DFT results

orthorhombic NbWMo(001) (Fmm2) was studied in r2SCAN, where its surface energy equals 2.80 J/m2.